Computed values

compound, symmetry, case, theory, result
monoclinic TiCaGe2O7, C2, +1% biaxial strain in the (001) plane, GGA-PBEsol, "energy relative to the unstrained cell 1.230 meV/atom; mean in-plane stress, positive in tension 1.735 GPa"
monoclinic AlGaIn2Sb2As2, Cm, -0.8% uniaxial strain along [001], r²SCAN, "energy relative to the unstrained cell 0.472 meV/atom; uniaxial stress, positive in tension -0.635 GPa"
tetragonal Co4Rh3Ni, P4mm, -0.75% uniaxial strain along [110], MACE-MPA-0 (machine-learned potential), "energy relative to the unstrained cell 0.418 meV/atom; uniaxial stress, positive in tension -1.451 GPa"
cubic Na2O, Fd-3m, -1% biaxial strain in the (111) plane, r2SCAN+D3(BJ)-ATM, "energy relative to the unstrained cell 0.477 meV/atom; mean in-plane stress, positive in tension -0.186 GPa"